Zn₃Se₂Te in P3m1, #156, neutral Cu in an interstitial position, 24-atom cell, chemical potentials of the pure elements; PBEsol+D3(BJ) (remark: doubtful: it includes the strain energy of another functional's geometry); energy of formation: 2.49 eV
CsKZnSn in Ama2, #40, neutral Cs vacancy, 32-atom cell, chemical potentials of the pure elements; r²SCAN; energy of formation: 1.04 eV